## pristine MgO(100) surface, ligand transfer O* + CH3COCl → O-CO(CH3)* + Cl*, which hands Cl to a top Mg atom (originally bonded to 5 O), periodic surface cell, 1.41 nm² in area
r²SCAN+rVV10 results
length of the new Cl-Mg bond in the product: 2.38 Å
length of the new C-O bond in the product: 1.35 Å